{"compound": "an O vacancy with added N near the interface of amorphous Al2O3 on bixbyite In2O3(001)", "system": "2.4 Å into the bixbyite In2O3 from interface 1", "method": "HSE06", "remark": "one site in one model; a metastable level; this method missed its lab check", "ε(+3/+2) − E_VBM of bixbyite In2O3 [eV]": 1.58, "ε(+2/+1) − E_VBM of bixbyite In2O3 [eV]": 1.75, "ε(+1/0) − E_VBM of bixbyite In2O3 [eV]": 1.37}